Computed values

At the r2SCAN level, cubic K2SiF6 in #225 (+1% biaxial strain in the (001) plane) shows a static relative permittivity of 5.